Computed values

amorphous SiO₂ (1.4 free OH nm⁻²), one impact of a neutral 25 eV H atom, incident along the normal, on a line that passes 0.34 Å from O 0.6 Å below the top and 1.46 Å from Si 1.2 Å below the top, slab at 0 K, depths below the host's highest atom, negative above it
functional: r2SCAN molecular dynamics
remark: one trajectory, not a mean; a learned potential made the glass
rise in potential energy 0.1 fs into the simulation: -0.02 eV
rise in potential energy 1 fs into the simulation: 0.04 eV
rise in potential energy 2 fs into the simulation: 0.48 eV
rise in potential energy 2.9 fs into the simulation: 1.70 eV
rise in potential energy 3.8 fs into the simulation: 15.07 eV
rise in potential energy 4.1 fs into the simulation: 10.38 eV

fluorinated monoclinic HfO₂(1̄11) at a coverage of 18.3 F nm⁻², one impact of a neutral 25 eV Ar atom, incident at 75° from the normal, on a line that passes 0.66 Å from F 1.8 Å above the top and 1.29 Å from F 1.0 Å above the top, slab at 0 K, depths below the host's highest atom, negative above it
functional: r2SCAN molecular dynamics
remark: one trajectory, not a mean
rise in potential energy 167.7 fs into the simulation: 5.09 eV
rise in potential energy 209.7 fs into the simulation: 5.65 eV

Si(100)-(2×1), with one H on each dimer atom, after adding 5.1 HF per nm², one impact of a neutral 25 eV Ar atom, incident along the normal, aimed at a point 0.1 Å from the highest Si atom, on a line that passes 1.17 Å from H 1.0 Å above the top and 1.29 Å from H 0.5 Å above the top, slab at 0 K, depths below the host's highest atom, negative above it
functional: r2SCAN molecular dynamics
remark: one trajectory, not a mean
rise in potential energy 1.2 fs into the simulation: 0.01 eV
rise in potential energy 7.1 fs into the simulation: 0.21 eV
rise in potential energy 13.1 fs into the simulation: 1.39 eV
rise in potential energy 19.1 fs into the simulation: 4.31 eV
rise in potential energy 25.9 fs into the simulation: 11.88 eV
rise in potential energy 27.2 fs into the simulation: 11.67 eV